DFT results

Compound, Space group, System, Method, Remark, Isotropic HFCC of gold-197 [MHz], Dipolar part T of the ¹⁹⁷Au hyperfine coupling (A∥ = a_iso + 2T) [MHz]
diamond cubic Si, Fd-3m, "Au on Si's site next to C on Si's site, charge 0, spin 1/2, about Cs symmetry, nucleus: Au with 1 C at 2.23 Å and 3 Si at 2.47 to 2.52 Å, part of the defect, 2.52 Å from the atom with the most spin", DD-PBE0 on HSE06 geometries, "transition-metal guests' couplings missed their lab check; the orbital term is left out, and may be large", -29.6, 15.3